{"formula": "YPS4", "sg": "I-4", "xc": "RPBE", "conduction-band effective mass [mₑ]": 1.42}
{"formula": "Li3KBr4", "sg": "Pm-3m", "xc": "DFT-PBEsol", "conduction-band effective mass [mₑ]": 0.36}